Calculated properties

formula & symmetry & case & functional & remark & result \\
\hline
Ti₂AlN & P6₃/mmc, No. 194 & cleavage along the (10-10) plane, MAX-phase structure, a corrugated cut whose sides interlock by 0.86 Å, with Al outermost on both sides & DFT-r2SCAN & this cut was chosen for its relaxed work, and a flat one may break fewer bonds & cleavage stress σ at an opening of 1.05 Å (unrelaxed) 19.2 GPa; cleavage stress σ at an opening of 1.4 Å (unrelaxed) 11.2 GPa; cleavage stress σ at an opening of 1.9 Å (unrelaxed) 5.57 GPa; cleavage stress σ at an opening of 2.6 Å (unrelaxed) 2.90 GPa; cleavage stress σ at an opening of 3.6 Å (unrelaxed) 1.26 GPa \\
ZnO (zinc oxide) & P6₃mc, No. 186 & cleavage along the (0001) plane, wurtzite, cleaved between planes 1.98 Å apart, Zn-terminated on one face and O-terminated on the other & DFT-r2SCAN & - & cleavage stress σ at an opening of 0.15 Å (unrelaxed) 18.5 GPa; cleavage stress σ at an opening of 0.3 Å (unrelaxed) 26.6 GPa; cleavage stress σ at an opening of 0.45 Å (unrelaxed) 29.3 GPa; cleavage stress σ at an opening of 0.6 Å (unrelaxed) 28.5 GPa; cleavage stress σ at an opening of 0.8 Å (unrelaxed) 25.5 GPa; cleavage stress σ at an opening of 1.05 Å (unrelaxed) 20.0 GPa \\
Mo & Im-3m & cleavage through a sheet of Sn on Mo sites in the (100) plane, 2.52 Sn per nm² or 1 per 4 primitive cells of the plane, neutral cell, cut between atomic planes 1.58 Å apart & DFT-r2SCAN & r2SCAN probably overstates the clean faces' magnetism & cleavage stress σ at an opening of 0.25 Å (unrelaxed) 27.3 GPa; cleavage stress σ at an opening of 0.45 Å (unrelaxed) 35.4 GPa; cleavage stress σ at an opening of 0.65 Å (unrelaxed) 37.2 GPa; cleavage stress σ at an opening of 0.9 Å (unrelaxed) 34.4 GPa; cleavage stress σ at an opening of 1.4 Å (unrelaxed) 24.1 GPa; cleavage stress σ at an opening of 2.2 Å (unrelaxed) 10.7 GPa \\
SiC & F-43m & cleavage on the (100) plane, cut between atomic planes 1.09 Å apart, with Si outermost on one side and C on the other & DFT-r2SCAN & - & cleavage stress σ at an opening of 1.05 Å (unrelaxed) 65.7 GPa; cleavage stress σ at an opening of 1.4 Å (unrelaxed) 35.5 GPa; cleavage stress σ at an opening of 1.9 Å (unrelaxed) 9.43 GPa; cleavage stress σ at an opening of 2.6 Å (unrelaxed) 2.77 GPa; cleavage stress σ at an opening of 3.6 Å (unrelaxed) 0.56 GPa \\
Si₂N₂O (disilicon dinitride oxide) & Cmc2₁, No. 36 & cleavage along the (010) plane, sinoite-type, c < b < a setting, cleaved across a 1.37 Å interplanar gap, both faces N-terminated & DFT-r2SCAN & - & cleavage stress σ at an opening of 1.4 Å (unrelaxed) 20.0 GPa; cleavage stress σ at an opening of 1.9 Å (unrelaxed) 7.58 GPa; cleavage stress σ at an opening of 2.6 Å (unrelaxed) 2.13 GPa; cleavage stress σ at an opening of 3.6 Å (unrelaxed) 0.42 GPa \\
IrSi (iridium monosilicide) & Pnma, No. 62 & cleavage along the (100) plane, MnP-type cell with c > a > b, cleaved at a 0.76 Å layer spacing, leaving Si atoms topmost on each face & DFT-r2SCAN & - & cleavage stress σ at an opening of 0.15 Å (unrelaxed) 24.5 GPa; cleavage stress σ at an opening of 0.3 Å (unrelaxed) 37.8 GPa; cleavage stress σ at an opening of 0.45 Å (unrelaxed) 43.4 GPa; cleavage stress σ at an opening of 0.54 Å (unrelaxed) 44.3 GPa; cleavage stress σ at an opening of 0.6 Å (unrelaxed) 43.9 GPa; cleavage stress σ at an opening of 0.8 Å (unrelaxed) 39.3 GPa \\
Rh (rhodium) & Fm-3m, No. 225 & cleavage along a (111) plane doped with V at Rh sites, V coverage 4.0 atoms nm⁻² or 1 per 4 primitive 1×1 cells, no net cell charge, cleavage through a 2.19 Å interlayer gap & DFT-r2SCAN & r2SCAN probably overstates the clean faces' magnetism & cleavage stress σ at an opening of 0.25 Å (unrelaxed) 30.5 GPa; cleavage stress σ at an opening of 0.45 Å (unrelaxed) 35.7 GPa; cleavage stress σ at an opening of 0.65 Å (unrelaxed) 34.2 GPa; cleavage stress σ at an opening of 0.9 Å (unrelaxed) 28.6 GPa; cleavage stress σ at an opening of 1.4 Å (unrelaxed) 16.5 GPa; cleavage stress σ at an opening of 2.2 Å (unrelaxed) 5.52 GPa \\